With DFT-HSE06, we obtain for orthorhombic Pd1 Rb2 Se2 in Immm (on the lattice of Cs2PdSe2) a calculated band gap of 1.7 eV. With GW (G0W0 from PBE), we obtain for trigonal Te1 Zn1 in P-3m1 a calculated band gap of 1.7 eV. Experiment gives Te1 Zn1 (F-43m) a band gap of 2.26 eV (bulk). With evGW0@r2SCAN, we obtain for Zn4As2IBr in I-4 (+0.8% biaxial strain in the (100) plane) a calculated band gap of 2.4 eV. With r2SCAN+SOC, we obtain for orthorhombic C4 Ti3 W1 in Pmm2 a calculated band gap of 0.0 eV. Calculations on orthorhombic Hf1 N4 Nb1 Ti2 in Pmm2 with DFT-HSE06 yield a calculated band gap of 0.0 eV. Calculations on tetragonal Ag1 Ba1 S2 in P4/mmm with HSEsol yield a calculated band gap of 0.0 eV. With vdW-DF3-opt2, we obtain for tetragonal Br2 F4 Rb2 S1 in I4/mmm a calculated band gap of 1.2 eV. With DFT-HSE06, we obtain for tetragonal Ga2 N4 Si1 Sr1 in I-42m (on the lattice of CaGa2SiN4) a calculated band gap of 2.8 eV. Calculations on orthorhombic Mg3 S1 Se2 in Immm (-2% biaxial strain in the (001) plane) with DFT (LDA) yield a calculated band gap of 1.7 eV. With DFT-PBEsol, we obtain for Zr2SnN in R-3m a calculated band gap of 0.0 eV. With WC, we obtain for orthorhombic Al3 In1 P4 in Amm2 a calculated band gap of 1.3 eV. With Hartree-Fock, we obtain for rhombohedral As2 Ga7 Sb5 in R3m (on the lattice of In7As2Sb5) a calculated band gap of 3.8 eV. Calculations on rhombohedral Ga3 O7 V1 in R3m (+2% biaxial strain in the (11-20) plane) with sX-LDA yield a calculated band gap of 4.9 eV. With r2SCAN+D3(BJ)-ATM, we obtain for monoclinic In2 S1 Se5 Y2 in Cm (-4.5% uniaxial strain along [001]) a calculated band gap of 0.8 eV. With DFT-HSE06, we obtain for monoclinic Ba1 Ca1 Cs2 Se4 Zn1 in Cm (+1% biaxial strain in the (010) plane) a calculated band gap of 2.6 eV. Calculations on orthorhombic La1 Mo2 N6 Y1 in Amm2 (-1.5% biaxial strain in the (010) plane) with HISS yield a calculated band gap of 1.9 eV.